Simulation summary

TaS2 in R-3m by r2SCAN+rVV10 -> elastic constant (C11) 177 GPa, elastic constant (C12) 39.4 GPa, elastic constant (C13) 10.4 GPa, elastic constant (C33) 50.6 GPa, elastic constant (C44) 7.7 GPa, elastic constant (C14) -0.5 GPa
Sr3GaP3 in Cmce by r2SCAN+rVV10 -> elastic constant (C44) 31.9 GPa, elastic constant (C55) 24.9 GPa, elastic constant (C66) 26.6 GPa
Ta3CoAl2C in Fd-3m by r2SCAN meta-GGA -> elastic constant (C11) 449 GPa, elastic constant (C12) 119 GPa, elastic constant (C44) 171 GPa
Fe6OF11 in P1 by r2SCAN+U -> elastic constant (C45) -1.6 GPa, elastic constant (C46) -4.9 GPa, elastic constant (C56) 23.0 GPa